[LDA] GaGeKS4 (I-4): volume per atom = 24.0 Å3/atom
[PBEsol] Pt3Rh (Cmmm): electron-phonon coupling parameter = 0.533, conduction-electron mean free path at 300 K = 4.446 nm